* gas-phase dissociative ionization e⁻ + CrCp(CO)(NO) → CrCp(NO)⁺ + CO + 2 e⁻: r2SCAN-D4//ωB97X-D3(BJ) (remark: not checked against measurements; a ground state's spin is unsure) thermochemical threshold energy at 0 K 8.60 eV
* gas-phase dissociative electron attachment e⁻ + CrO2(NMe2)2 → CrO(NMe2)2⁻ + O: r2SCAN-D4//ωB97X-D3(BJ) (remark: not checked against measurements; the double hybrid and the other functionals disagree) thermochemical threshold energy at 0 K 4.75 eV
* gas-phase dissociative ionization e⁻ + Pd(OH)(Me-amd) → Pd(Me-amd)⁺ + OH + 2 e⁻, Me-amd: N,N'-dimethylacetamidinato: PBE0-D3(BJ)//ωB97X-D3(BJ) (remark: not checked against measurements) thermochemical threshold energy at 0 K 9.47 eV
* gas-phase ion-pair formation e⁻ + TiF3(NMe2) → TiF3⁻ + NMe2⁺ (rearranged) + e⁻: PBE0-D3(BJ)//ωB97X-D3(BJ) (remark: not checked against measurements) thermochemical threshold energy at 0 K 8.07 eV
* gas-phase dissociative ionization e⁻ + Si(NMe2)2 → Si(NMe2) + NMe2⁺ (rearranged) + 2 e⁻: r2SCAN-D4//ωB97X-D3(BJ) (remark: not checked against measurements) thermochemical threshold energy at 0 K 9.25 eV
* gas-phase dissociative electron attachment e⁻ + ScCl2(NMe2) → ScCl2 + NMe2⁻: B2GP-PLYP-D3(BJ)//ωB97X-D3(BJ) (remark: not checked against measurements) thermochemical threshold energy at 0 K 3.66 eV
* gas-phase dissociative ionization e⁻ + LaH(tBu)2 → La(tBu)2 + H⁺ + 2 e⁻: ωB97M-V//ωB97X-D3(BJ) (remark: not checked against measurements) thermochemical threshold energy at 0 K 16.49 eV
* gas-phase dissociative electron attachment e⁻ + PMe2(SiMe3) → PMe(SiMe3)⁻ + CH3: r2SCAN-D4//ωB97X-D3(BJ) (remark: not checked against measurements) thermochemical threshold energy at 0 K 1.53 eV
* gas-phase DEA of Ni(OH)(hfac) releasing the hfac⁻ anion and neutral Ni(OH), hfac: hexafluoroacetylacetonato: B2GP-PLYP-D3(BJ)//ωB97X-D3(BJ) (remark: not checked against measurements; spin-contaminated; an electronic state is unsure) thermochemical threshold energy at 0 K 0.78 eV
* the gas-phase dissociative electron attachment e⁻ + MnCp(CO)2(PH3) → Mn(CO)2(PH3) + Cp⁻: PBE0-D3(BJ)//ωB97X-D3(BJ) (remark: not checked against measurements; the double hybrid and the other functionals disagree) thermochemical threshold energy at 0 K 2.54 eV
* gas-phase dissociative ionization e⁻ + SnH(NMe2)2 → SnH(NMe2) + NMe2⁺ (rearranged) + 2 e⁻: PBE0-D3(BJ)//ωB97X-D3(BJ) (remark: not checked against measurements) thermochemical threshold energy at 0 K 6.87 eV
* the gas-phase dissociative ionization e⁻ + BCl(NMe2) → BCl + NMe2⁺ (rearranged) + 2 e⁻: CCSD(T)//ωB97X-D3(BJ) (remark: not checked against measurements) thermochemical threshold energy at 0 K 9.30 eV
* gas-phase ion-pair formation e⁻ + SiF2(OtBu) → SiF(OtBu)⁺ + F⁻ + e⁻: CCSD(T)//ωB97X-D3(BJ) (remark: not checked against measurements) thermochemical threshold energy at 0 K 10.29 eV
* gas-phase dissociative ionization e⁻ + Pt(MeCp)HMe2 → Pt(MeCp)HMe + CH3⁺ + 2 e⁻: ωB97M-V//ωB97X-D3(BJ) (remark: not checked against measurements) thermochemical threshold energy at 0 K 12.06 eV
* gas-phase dissociative electron attachment e⁻ + In(NH2)(NHtBu)2 → In(NH2)(NHtBu)⁻ + NHtBu: PBE0-D3(BJ)//ωB97X-D3(BJ) (remark: not checked against measurements) thermochemical threshold energy at 0 K 0.86 eV
* gas-phase dissociative ionization e⁻ + AsH2(SMe) → AsH2 + SMe⁺ (rearranged) + 2 e⁻: r2SCAN-D4//ωB97X-D3(BJ) (remark: not checked against measurements) thermochemical threshold energy at 0 K 10.35 eV
* gas-phase dissociative electron attachment e⁻ + ScEt2(NH2) → ScEt2 + NH2⁻: B2GP-PLYP-D3(BJ)//ωB97X-D3(BJ) (remark: not checked against measurements) thermochemical threshold energy at 0 K 3.83 eV
* gas-phase dissociative electron attachment e⁻ + Co(vtms)(CO)2(NO) → Co(vtms)(CO)(NO)⁻ + CO, vtms: vinyltrimethylsilane: r2SCAN-D4//ωB97X-D3(BJ) (remark: not checked against measurements; the double hybrid and the other functionals disagree) thermochemical threshold energy at 0 K 0.18 eV
* gas-phase dissociative ionization e⁻ + ScCl2(OiPr) → ScCl2 + OiPr⁺ (rearranged) + 2 e⁻: CCSD(T)//ωB97X-D3(BJ) (remark: not checked against measurements) thermochemical threshold energy at 0 K 11.29 eV
* gas-phase ion-pair formation e⁻ + GaMe2(hmds) → GaMe(hmds)⁺ + CH3⁻ + e⁻, hmds: bis(trimethylsilyl)amido: r2SCAN-D4//ωB97X-D3(BJ) (remark: not checked against measurements) thermochemical threshold energy at 0 K 8.58 eV
* gas-phase dissociative electron attachment e⁻ + CoCp(NMe3) → CoCp⁻ + NMe3: ωB97M-V//ωB97X-D3(BJ) (remark: not checked against measurements; a structure keeps a stray imaginary mode) thermochemical threshold energy at 0 K 0.71 eV
* gas-phase dissociative ionization e⁻ + ZrCpF2 → ZrF2 + Cp⁺ + 2 e⁻: CCSD(T)//ωB97X-D3(BJ) (remark: not checked against measurements; a ground state's spin is unsure) thermochemical threshold energy at 0 K 13.16 eV
* the gas-phase dissociative electron attachment e⁻ + ZrF4(PH3) → ZrF3(PH3)⁻ (as loosely held pieces) + F: B2GP-PLYP-D3(BJ)//ωB97X-D3(BJ) (remark: not checked against measurements) thermochemical threshold energy at 0 K 6.05 eV
* the gas-phase dissociative ionization e⁻ + TiH(NHMe)3 → Ti(NHMe)3⁺ + H + 2 e⁻: CCSD(T)//ωB97X-D3(BJ) (remark: not checked against measurements) thermochemical threshold energy at 0 K 8.66 eV